formula  space group  case  method  remark  formation energy from the elements [eV/atom]  experimental value
TiSi3O8  R-3m  R-3m order with 50% unlike pairs  GGA-PBEsol  -  -2.90  -
ZrPtSe4  P-3m1  -  PBE+D3(BJ)  -  -0.85  -
C14 SrMg2  P63/mmc  -  GGA-PBEsol  -  -0.11  formation enthalpy -21.3 kJ/mol (Laves phase)
WMoGe₂Si₂  Cm  -  AM05  -  -0.34  -
GePb₃C₆  R3m  -  GGA-PBE  doubtful: it includes the strain energy of another functional's geometry  1.15  -
Au₂Ni₃Sb₂  Cm  -  DFT-LDA  -  -0.01  -
Ta₃Nb₂C₅  C2/m  -  vdW-DF  doubtful: it includes the strain energy of another functional's geometry  -0.68  -
TaMoN  P4/nmm  -  GGA-PBE  -  -0.92  -
Nb₂WMoS₈  Pmm2  -  PBE+D3(BJ)  -  -1.07  -
lanthanum scandium oxide  P3m1  -  rSCAN  doubtful: it includes the strain energy of another functional's geometry  -3.66  -
MoSi2-type Au2Al  I4/mmm  -  GGA-PBEsol  -  -0.35  Au2Al (γ): formation enthalpy -104.7 kJ/mol, or -0.3617 eV/atom
Na₂Mn₂O₃F₂  C2/m  -  PBE+U  -  -2.14  -
WMo3Se8  Pm  -  r²SCAN+D3(BJ)  -  -0.61  -
Gd₂CoSi₃  P6/mmm  -  PBE+U  -  -0.74  -
KLaCr₂O₆  P4/mmm  -  r²SCAN  doubtful: it includes the strain energy of another functional's geometry  -2.57  -
KCdI₂Br  P4/mmm  -  GGA-PBEsol  -  -1.11  -